With r2SCAN, we obtain for topaz (Al2SiO4F2) (temperature: 600 K) a frequency below which heat is carried (50%) of 115 cm-1 and a frequency below which heat is carried (90%) of 324 cm-1.